DFT results

hexagonal LiHgSn in P6₃/mmc, No. 194
functional: MACE-MPA-0 (machine-learned potential)
remark: without LO-TO splitting
top zone-centre optical mode: 226 cm-1

trigonal MgZn₂Se₃ in P3m1, No. 156
functional: DFT (LDA)
remark: without LO-TO splitting
top zone-centre optical mode: 351 cm-1

tetragonal GeInSbSe₄ in I4̄m2, No. 119
functional: MACE-MPA-0 (machine-learned potential)
remark: without LO-TO splitting
top zone-centre optical mode: 138 cm-1

hexagonal Li₆PBi in P6̄m2, No. 187, +1.5% equibiaxial strain in (0001), other strain components zero
functional: DFT (PBE)
remark: without LO-TO splitting
top zone-centre optical mode: 468 cm-1

trigonal InGaN₂ in P3m1, No. 156, +2.4% strain applied along the [0001] axis
functional: DFT (PBEsol)
remark: without LO-TO splitting
top zone-centre optical mode: 627 cm-1

orthorhombic Na₂PtO₂ in Immm, No. 71, +2.4% (001) biaxial strain
functional: DFT (PBE)
remark: without LO-TO splitting
top zone-centre optical mode: 523 cm-1

trigonal CdSiCS in P3m1, No. 156
functional: MACE-MPA-0 (machine-learned potential)
remark: without LO-TO splitting
top zone-centre optical mode: 474 cm-1

monoclinic TiPtS₂Se₂ in P2/m, No. 10, keeping the SnPtS₂Se₂ lattice
functional: PBE+D3(BJ)
remark: without LO-TO splitting
top zone-centre optical mode: 286 cm-1